* L12 scandium trialuminide: r2SCAN 400–700 nm absorption cross section per volume of a sphere in water in the small-particle limit 9.6 μm²/μm³, 700–1350 nm absorption cross section per volume of a sphere in water in the small-particle limit 5.1 μm²/μm³
* NaTlOsCl6 in C2: r²SCAN+rVV10 effective mass of electrons 11.00 m0